| compound | system | functional | remark | result |
|---|---|---|---|---|
| decomposition of chemisorbed or physisorbed AlF2I to surface-bound AlFI and F on Al/Ni-terminated NiAl(110) | - | harmonic transition-state theory on optB88-vdW//rev-vdW-DF2 | the same calculation in rev-vdW-DF2 missed its lab check on barriers | log10 of the backward rate constant in site⁻¹ s⁻¹ at 300 °C and unit coverages 12.5; reactive sticking coefficient at 300 °C (log10) 0.0 |
| Bi_3 cluster adsorbed on Mo(110) | most stable configuration found, no reaction with the surface | r2SCAN+rVV10 | this method missed its lab check | energy gain per atom on clustering of isolated adatoms (positive if clustering is favourable) -0.12 eV; energy required to detach a single atom from the cluster onto the bare surface as an isolated adatom -0.21 eV; per-atom atomisation energy of the adsorbed cluster into gas-phase atoms, leaving the clean slab 4.28 eV |
| clean (100)-oriented TiN surface | surface Ti atom (bonded to 5 N, and to Cl of the adsorbate; level with the adsorbate-free surface's top heavy atom) beside the adsorbed product of the step SiMe3Cl → SiMe3* + Cl*, surface coverage 0.86 nm⁻² | r2SCAN on r2SCAN+rVV10 geometries | the product may have lower forms | Q_Bader of Ti (ground state) 1.91 e; QTAIM charge of Ti in the presence of the core hole, including the hole's charge 1.53 e |
| perovskite SrTiO3 with 1 Ti replaced by Zr in a supercell of 4 formula units | (110)-oriented film under -2% biaxial strain, space group P1 | HSE06 on r2SCAN+rVV10 geometries | not checked against measurements; for one orientation of the dopants | calculated bandgap energy 3.93 eV |
| gas-phase dipolar dissociation e⁻ + Sb(SiH3)3 → Sb(SiH3)2⁻ + SiH3⁺ + e⁻ | - | ωB97M-V//ωB97X-D3(BJ) | not checked against measurements | thermodynamic threshold (T = 0 K) 8.49 eV |
| short-circuited Re(0001)/wurtzite GaN(0001)/Re(0001) capacitor | 8 cation planes thick, hcp Re strained to fit the film, abrupt single-domain model | RPBE on r2SCAN+rVV10 geometries | the same calculation in HSE06 missed its lab check; a band edge may be pinned at the Fermi level; in GaN, electron barriers came out too high and hole barriers too low | Schottky barrier for electrons ΦBn (P away from the contact) 0.15 eV; φBn at the interface where P points from the film into the electrode 1.04 eV; Schottky barrier for holes ΦBp (P away from the contact) 1.84 eV; p-type SBH (polarization into the interface) 0.95 eV |
| bare Ru(0001) | reaction C4H9S* → C4H8 + SH* at a full inhibitor layer of butanethiol (bound by BuSH → C4H9S* + ½ H2; 5.7 per nm²), 1.57 nm² cell | transition-state theory on r2SCAN+rVV10 | this method missed its lab check on layers' densities and losses; a lower path may exist; the product isn't quite the equation's; with estimated vibrations | base-10 logarithm of the reverse rate coefficient in s⁻¹ at 250 °C 3.4 |
| Al_2 on clean monoclinic HfO2(-111) | most stable configuration found, no reaction with the surface | HSE06+D3(BJ)//r2SCAN+rVV10 | the same calculation in r2SCAN+rVV10 missed its lab check | per-atom atomisation energy of the adsorbed cluster into gas-phase atoms, leaving the clean slab 2.52 eV |
| α-quartz SiO2 | B substitutional on Si, C2 geometry, q = -1 | RPBE at r2SCAN's lattice | - | average B–O bond length over 4 bonds to the defect B 1.485 Å |
| Si(110), with one H on each top Si atom | reaction Si-H* + SiH4 → Si-SiH3* + H2, 1.25 nm² cell, gas at 10 Pa | transition-state theory on ωB97M-V//r2SCAN+rVV10 | not checked against measurements | log10 of the rate coefficient for desorption of the gaseous product in s⁻¹ at 250 °C 11.7 |
| gas-phase oxidative addition MoCp2 + NH3 → MoH(NH2)Cp2 | - | PBE0-D3(BJ)//ωB97X-D3(BJ) | the same calculation in ωB97M-V missed its lab check on transition metals' reaction enthalpies | ΔrH(298 K) -34.7 kJ mol⁻¹ |
| one Y atom on free-standing pristine monolayer 1T-TiS2 | - | RPBE on r2SCAN+rVV10 geometries | the same calculation in r2SCAN+rVV10 missed its lab check | adsorption energy at the most stable site, relative to the isolated atom (positive = bound) 5.81 eV; transition-state energy for penetration relative to the free atom -2.85 eV |